Calculated properties

At the derived from G0W0 with the Wannier-Mott model (from r²SCAN) level, Sr2H3Br in P-3m1 shows a computed absolute deviation of the optical gap from 4.4 eV of 0.52 eV.
At the derived from G0W0 with the Bethe-Salpeter equation (from r²SCAN) level, BaHMgP in P4/nmm, No. 129 shows a computed absolute deviation of the optical gap from 4.4 eV of 1.89 eV.
At the derived from G0W0 with the Bethe-Salpeter equation (from r²SCAN) level, ClNZr in P213, No. 198 shows a computed absolute deviation of the optical gap from 4.4 eV of 1.13 eV.
At the derived from G0W0 with the Bethe-Salpeter equation (from r²SCAN) level, BBr2H4Y in Imm2, No. 44 shows a computed absolute deviation of the optical gap from 4.4 eV of 0.49 eV.
At the derived from G0W0 with the Bethe-Salpeter equation (from r²SCAN) level, BrH2RbS in Pmma, No. 51 shows a computed absolute deviation of the optical gap from 4.4 eV of 1.48 eV.